DFT results

asymmetric tilt boundary between (0 1 -1) and (-5 8 -3) planes of two fcc Ir grains rotated by 38.2° about [111] by PBEsol + Landauer transport (remark: the same calculation in r2SCAN missed its lab check) -> specific resistance (resistance × area) 0.696 fΩ m², average electron reflection coefficient, incident from the (0 1 -1) grain 58.6 %, average electron reflection coefficient, incident from the (-5 8 -3) grain 58.3 %, specific Landauer conductance (per unit area) 0.8398 ×10¹⁵ S/m²
junction of two bcc W(110) electrodes separated by C at 3.5 atoms per nm², listed from the bottom up, close-packed rows parallel by r2SCAN + Landauer transport (remark: this method missed its lab check on sharp joins of pure metals; an idealized interface) -> specific resistance (resistance × area) 0.597 fΩ m², electron reflection coefficient R (mean) 32.3 %, specific Landauer conductance (per unit area) 0.5417 ×10¹⁵ S/m²
the bcc Mo(110) / 7.1 B atoms per nm² / bcc Mo(110) junction, listed from the bottom up, close-packed rows parallel by r2SCAN + Landauer transport (remark: this method missed its lab check on sharp joins of pure metals; an idealized interface) -> specific resistance (resistance × area) 0.357 fΩ m², electron reflection coefficient R (mean) 29.2 %, specific Landauer conductance (per unit area) 0.8194 ×10¹⁵ S/m²
the Σ61 (650)[001] symmetric tilt grain boundary in fcc Cu by PBEsol + Landauer transport (remark: the same calculation in r2SCAN missed its lab check; a lower structure may exist; may depend on the cell's size) -> specific resistance (resistance × area) 0.0508 fΩ m², electron reflection coefficient R (mean) 5.62 %, specific Landauer conductance (per unit area) 1.106 ×10¹⁵ S/m²
asymmetric 48.2° grain boundary (5 -7 1)/(-1 -1 1) (Σ15) in fcc Rh by PBEsol + Landauer transport (remark: the same calculation in r2SCAN missed its lab check; a lower structure may exist) -> specific resistance (resistance × area) 0.439 fΩ m², average electron reflection coefficient, incident from the (5 -7 1) grain 51.0 %, average electron reflection coefficient, incident from the (-1 -1 1) grain 48.5 %, specific Landauer conductance (per unit area) 1.134 ×10¹⁵ S/m²